Simulation summary

formula & case & functional & remark & result \\
\hline
amorphous SiO2 with 4.1 OH per nm² & reaction O-H* + MoO2Cl2 → O-MoO2Cl* + HCl at a full inhibitor layer of tris(dimethylamino)(methyl)silane (bound by SiMe(NMe2)3 + H* → SiC5H15N2* + C2H7N; 1.4 per nm²), less one molecule per cell,, 1.45 nm² cell, gas at 10 Pa & transition-state theory on r²SCAN+rVV10 & not checked against measurements; one patch of a glass that a learned potential made; the slab has a lower form; with estimated vibrations & log10 of the rate constant of desorption of the gaseous product in s⁻¹ (400 °C) 12.1; log10 of the reaction probability per collision (400 °C) -3.8 \\
amorphous Al2O3 with 7.2 OH per nm² & reaction O-H* + MoO2Cl2 → O-MoO2Cl* + HCl at a full inhibitor layer of tris(dimethylamino)(methyl)silane (bound by SiMe(NMe2)3 + H* → SiC5H15N2* + C2H7N; 1.8 per nm²), less one molecule per cell,, 1.11 nm² cell, gas at 10 Pa & transition-state theory on r²SCAN+rVV10 & not checked against measurements; one patch of a glass that a learned potential made; other bonds change too; the slab has a lower form; with estimated vibrations & log10 of the rate constant of desorption of the gaseous product in s⁻¹ (400 °C) 10.5; log10 of the reaction probability per collision (400 °C) 0.0 \\
a-Si$_{3}$N$_{4}$ slab terminated by NH$_{2}$ (4.3 nm⁻²) and NH (4.3 nm⁻²) & reaction [CHO2]* + Ru(tmm)(CO)3 → [CHO2]Ru(tmm)(CO)2* + CO (Ru(tmm)(CO)3 = tricarbonyl(trimethylenemethane)ruthenium) at a full inhibitor layer of HCOOH (bound by HCOOH + NH2* → CHO2* + NH3; 4.3 per nm²), less one molecule per cell,, surface cell area 1.16 nm², p = 10 Pa & transition-state theory on r²SCAN+rVV10 & not checked against measurements; its edge-sharing tetrahedra may be unusually reactive; one patch of a glass that a learned potential made; the slab has a lower form; with estimated vibrations & log10 of the rate constant of desorption of the gaseous product in s⁻¹ (250 °C) 12.9; log10 of the reaction probability per collision (250 °C) -14.6 \\